Calculated properties

Hf(OtBu)4 adsorbed on bare W(110), coverage 0.67 per nm², intact
functional: vdW-DF2
closest bonding distance of adsorbate Hf to surface W: 2.85 angstrom